Formula, Symmetry, System, Theory, Remark, Surface energy per unit area [J/m2]
Co2PtNiCu4(11-20) slab, "P3m1, No. 156", 5.1 Å thin film, MACE-MPA-0 (machine-learned potential), -, 1.72
Y4RuPt3(110) slab, "P4/mmm, No. 123", 12.1 Å thin film, r²SCAN+SOC, doubtful: it includes the strain energy of another functional's geometry, 1.31
Ta2CoAl3, P63/mmc, "(10-10) surface, 4.4 Å film", EAM (force field), -, 1.34
AgCu3(110) slab, "P4/mmm, No. 123", 11.4 Å thin film, MACE-MPA-0 (machine-learned potential), -, 1.11
Y5RhAu4(110) slab, "P4/mmm, No. 123", 9.9 Å thin film, r2SCAN, -, 1.06
AgCuIn2Se4(100) slab, "I-42m, No. 121", 11.8 Å thin film, HSEsol, doubtful: it includes the strain energy of another functional's geometry, 0.85
NbW3Mo2(110) slab, "Imma, No. 74", 8.1 Å thin film, SevenNet-l3i5 (machine-learned potential), -, 3.80
Y3Ru2Au, P4/mmm, "(110) surface, 12.0 Å film", r2SCAN, -, 1.48
WIrO4(010) slab, "Cmmm, No. 65", 10.0 Å thin film, PET-OMat-S (machine-learned potential), -, 1.19
ordered KTe0.5Se1.5(001) slab, "P21/c, No. 14", 18.8 Å thin film, PBEsol, -, 0.12
HfRu2Ge(110) slab, "Fm-3m, No. 225", 4.4 Å thin film, PBEsol, -, 2.12
NiCu3(110) slab, "P4/mmm, No. 123", 7.1 Å thin film, LDA, doubtful: it includes the strain energy of another functional's geometry, 2.19
V5Pd7(100) slab, "C2/m, No. 12", 12.2 Å thin film, r2SCAN, -, 2.24
Hf4NiGe(100) slab, "I422, No. 97", 12.9 Å thin film, optB86b-vdW, doubtful: it includes the strain energy of another functional's geometry, 2.37
Rh3Pt7(100) slab, "C2/m, No. 12", 6.9 Å thin film, PBEsol, -, 2.45
Pd2AsTe, P-6m2, "(11-20) surface, 7.9 Å film", optB86b-vdW, doubtful: it includes the strain energy of another functional's geometry, 0.77
Mg3Pd3Ga2(001) slab, "Cmcm, No. 63", 13.1 Å thin film, HSE06, doubtful: it includes the strain energy of another functional's geometry, 0.99
Ta4Rh(110) slab, "I4/m, No. 87", 10.1 Å thin film, MACE-MPA-0 (machine-learned potential), -, 2.88
CoPd3Ni4, I4/mmm, "(100) surface, 9.2 Å film", SOGGA, doubtful: it includes the strain energy of another functional's geometry, 2.34
Na3Ca2BiO6(001) slab, "Fddd, No. 70", 14.9 Å thin film, LDA, doubtful: it includes the strain energy of another functional's geometry, 1.16
ordered Ba0.8Sr0.2Au(110) slab, "P4/mmm, No. 123", 11.0 Å thin film, r²SCAN+rVV10, doubtful: it includes the strain energy of another functional's geometry, 0.66
chalcopyrite CuGaSe2(110) slab, -, 4.0 Å thin film, rSCAN, doubtful: it includes the strain energy of another functional's geometry, 0.35
PdGa3(100) slab, "Cmcm, No. 63", 6.8 Å thin film, r2SCAN, -, 0.87
MoSi2-type OsAl2(001) slab, -, 4.1 Å thin film, PET-MAD-S 1.6+D3(BJ) (machine-learned potential), -, 2.18
CdSe(100) slab, "Pmmn, No. 59", 6.5 Å thin film, r2SCAN, -, 0.35
RuRh3, Pm-3m, "(111) surface, 8.7 Å film", HSE06, doubtful: it includes the strain energy of another functional's geometry, 2.41
delafossite ScAgO2(11-20) slab, -, 6.4 Å thin film, r2SCAN, -, 1.12
Bi5Se8(001) slab, "F-43m, No. 216", 17.9 Å thin film, PET-OMat-S (machine-learned potential), -, 0.12
TaIrGe(110) slab, "F-43m, No. 216", 8.4 Å thin film, PBEsol, -, 2.61
ScTa4Fe5(110) slab, "P4/mmm, No. 123", 8.6 Å thin film, HISS, doubtful: it includes the strain energy of another functional's geometry, 2.34
VPd5(100) slab, "Cmmm, No. 65", 7.7 Å thin film, PBEsol, -, 2.06
L12 Pt3Sn(311) slab, "Pm-3m, No. 221", 6.0 Å thin film, LDA, doubtful: it includes the strain energy of another functional's geometry, 2.09